At the r²SCAN+rVV10 level, hexagonal Sr₂Au₂SbP [No. 187] shows a Fermi-level DOS including spin-orbit effects of 0.06 per eV per atom.
At the DFT (r2SCAN) level, tetragonal ZrCoRu₂B [No. 123] shows a NN Co–B separation of 1.93 angstrom, a NN Ru–B separation of 2.06 angstrom and a NN Zr–Ru separation of 2.83 angstrom.